Simulation summary

When LaH2F (P6/mmm) (+2% uniaxial strain along [11-20], other dimensions held) is calculated with PBEsol, the E_strain is 1.907 meV per atom and the tension-positive uniaxial stress is 2.060 GPa. We ran PET-OMat-S+D3(BJ) (machine-learned potential) on InGaP2 (P3m1) (+3% biaxial strain in the (0001) plane) and found that its E_strain is 18.68 meV per atom and its mean in-plane stress σ_∥ (positive = tensile) is 4.143 GPa.